[r²SCAN] trinickel silicide (space group Pm-3m), interstitial Rh (Rh_i) diffusion: net atomic charge of Rh from Bader analysis, lowest-energy state = -0.47 e, Rh magnetic moment in the lowest-energy configuration = 0.07 μ_B, relaxation volume in the lowest-energy state = 22.8 Å³, shortest Rh-Si distance in the lowest-energy state = 2.51 angstrom, shortest Rh-Ni distance in the lowest-energy state = 2.54 angstrom
[r²SCAN] excess Rh atom in non-crystalline ZrSiO4, net charge +1, mean of the cells (remark: a learned potential made the glass): Bader charge of Rh at the start of migration = 0.53 e, net spin moment at the start of migration = 0.0 μ_B, d_NN(Rh) in the initial state of migration = 2.04 angstrom, strain energy of the amorphous host at the initial state of the hop = 1.69 eV